DFT results

- orthorhombic Y6PtZn5 [Cmmm]: DFT (r2SCAN) unscreened plasma energy of free electrons 3.25 eV, least unscreened plasma energy over polarisations 2.90 eV, lowest plasmon 12.46 eV, sunlight absorbed by an opaque piece 46 %, daylight through a 10 nm film 30 %, width of hyperbolic range 0.00 eV
- hexagonal AcTeF [P63/mmc]: r2SCAN+rVV10 electron mass (in the ab plane) 0.38 m_e, electron mass (along c) 0.24 m_e